First-principles data

With BSE on r²SCAN, we obtain for Cs$_2$AgSbCl$_6$ double perovskite a linear dichroism at the Cl 1s absorption edge of 0.00 Mb and an energy of the first Cl K-edge peak below the conduction band minimum (BSE) of 0.8 eV.
Calculations on monoclinic CH$_2$ClF [P2$_1$, no. 4] with BSE on r²SCAN yield a linear dichroism at the Cl 1s absorption edge of 0.83 Mb and an energy of the first Cl K-edge peak below the conduction band minimum (BSE) of 5.8 eV.